First-principles data

r²SCAN run on a-Zr0.3333O0.6667, interstitial Au, averaged over sites, Fermi level at the valence band maximum, referenced to fcc Au (remark: the same calculation in HSE06 failed its lab check; a learned potential made the glass) finished: formation energy in charge state +3 = -1.16 eV, formation energy in charge state +2 = -0.11 eV, formation energy in charge state +1 = 0.44 eV, formation energy in charge state 0 = 3.44 eV, formation energy in charge state -1 = 5.68 eV
r2SCAN+rVV10 run on a-Al2O3-ZrO2 (33.3 mol% ZrO2, balance Al2O3) (remark: a learned potential made the glass) finished: Cahill-Pohl minimum thermal conductivity at room temperature = 1.3 W/(m K), glass-limit thermal conductivity from Cahill's formula for T ≫ ΘD = 1.7 W/(m K), longitudinal speed of sound = 7.27 km s⁻¹, transverse acoustic velocity = 3.89 km s⁻¹